Computed values

Compound & Case & Theory & Remark & Result \\
\hline
interstitial H in amorphous In-Ga-Zn-O with an In:Ga:Zn atomic ratio of 3:1:2 & model 4 (168 atoms/cell), Fermi level at E_C, reservoir ½H₂ & HSE & a learned potential made the glass; the activation energy is too high, to judge by measurements & E_form,min + E_mig (long-range), charge +1 -0.16 eV \\
interstitial H in amorphous In-Ga oxide (In:Ga = 1:5) & 180-atom sample no. 5, Fermi level at the conduction band minimum, against ½H2 & HSE06 (relaxed in HSE06) & a learned potential made the glass; the activation energy is too high, to judge by measurements & E_form,min + E_mig (long-range), charge +1 0.90 eV \\
V_O in a-Ga-Zn-O (Ga:Zn = 1:2) & model 3 (156 atoms/cell), Fermi level at E_C, reservoir ½O₂ & HSE & a learned potential made the glass; not checked against measurements; corrected for the glass's own relaxation & E_form,min + E_mig (long-range), charge +2 4.63 eV \\
V_O defect in amorphous Ga₂O₃ & model 6 (180 atoms/cell), Fermi level at E_C, reservoir ½O₂ & HSE & a learned potential made the glass; not checked against measurements; corrected for the glass's own relaxation & E_form,min + E_mig (long-range), charge +2 5.12 eV \\
V_O in a-Ga-Zn-O (Ga:Zn = 2:1) & model 5 (168 atoms/cell), Fermi level at E_C, reservoir ½O₂ & DD-PBE0 & a learned potential made the glass; not checked against measurements; a lower path may be missing & E_form,min + E_mig (long-range), charge +2 6.10 eV \\
V_O defect in amorphous In₂O₃ & model 6 (180 atoms/cell), Fermi level at E_C, reservoir ½O₂ & r²SCAN & a learned potential made the glass; not checked against measurements; corrected for the glass's own relaxation & E_form,min + E_mig (long-range), charge +2 2.23 eV \\
an O vacancy in amorphous InGaZnO4 (cooled at 270 K/ps) & 168-atom sample no. 1, Fermi level at the conduction band minimum, against ½O2 & r²SCAN & a learned potential made the glass; not checked against measurements; corrected for the glass's own relaxation & E_form,min + E_mig (long-range), charge +2 3.57 eV \\
V_O in a-In-Zn-O (In:Zn = 1:1) & model 3 (162 atoms/cell), Fermi level at E_C, reservoir ½O₂ & HSE06 (relaxed in HSE06) & a learned potential made the glass; not checked against measurements & E_form,min + E_mig (long-range), charge +2 2.32 eV \\
missing oxygen atom in amorphous In-Ga-Zn oxide with In, Ga and Zn in the atomic ratio 3:1:1 & model 8 (168 atoms/cell), Fermi level at E_C, reservoir ½O₂ & r²SCAN & a learned potential made the glass; not checked against measurements & E_form,min + E_mig (long-range), charge +2 2.59 eV \\
interstitial H in amorphous In-Ga oxide (In:Ga = 3:1) & 180-atom sample no. 7, Fermi level at the conduction band minimum, against ½H2 & HSE06 (relaxed in HSE06) & a learned potential made the glass; the activation energy is too high, to judge by measurements & E_form,min + E_mig (long-range), charge +1 0.03 eV \\
an O vacancy in amorphous In-Ga-Zn oxide (In:Ga:Zn = 1:1:2) & 162-atom sample no. 2, Fermi level at the conduction band minimum, against ½O2 & HSE06 (relaxed in HSE06) & a learned potential made the glass; not checked against measurements & E_form,min + E_mig (long-range), charge +2 3.66 eV \\
H interstitial in amorphous Ga-Zn-O (Ga:Zn = 5:1) & mean over samples, E_F = E_CBM, vs. ½H₂ & HSE06 (relaxed in HSE06) & a learned potential made the glass; the activation energy is too high, to judge by measurements & E_form,min + E_mig (long-range), charge +1 1.09 eV \\
H interstitial in amorphous In-Zn-O (In:Zn = 1:3) & model 7 (153 atoms/cell), Fermi level at E_C, reservoir ½H₂ & HSE & a learned potential made the glass; the activation energy is too high, to judge by measurements & E_form,min + E_mig (long-range), charge +1 -0.05 eV \\
interstitial H in amorphous In-Ga-Zn-O with an In:Ga:Zn atomic ratio of 2:3:1 & model 6 (174 atoms/cell), Fermi level at E_C, reservoir ½H₂ & HISS & a learned potential made the glass; the activation energy is too high, to judge by measurements & E_form,min + E_mig (long-range), charge +1 0.76 eV \\
interstitial H in amorphous In-Ga-Zn-O with an In:Ga:Zn atomic ratio of 2:1:1 & model 1 (171 atoms/cell), Fermi level at E_C, reservoir ½H₂ & HISS & a learned potential made the glass; the activation energy is too high, to judge by measurements & E_form,min + E_mig (long-range), charge +1 0.51 eV \\
V_O in a-In-Zn-O (In:Zn = 5:1) & model 3 (174 atoms/cell), Fermi level at E_C, reservoir ½O₂ & HISS & a learned potential made the glass; not checked against measurements; corrected for the glass's own relaxation & E_form,min + E_mig (long-range), charge +2 3.50 eV \\